First-principles data

one extra water molecule, undissociated or as two hydroxyl groups, in amorphous Ga-Zn oxide with Ga:Zn = 1:1, Fermi level at EC, referenced to water vapour
functional: DFT-r2SCAN
remark: a learned potential made the glass; not checked against measurements, and a related check on crystals missed; without dispersion
standard deviation of the formation energy over sites neighboring voids, charge state 0, as two OH groups: 0.44 eV
std. dev. of E_form over void-side sites for the whole molecule at q = 0: 0.21 eV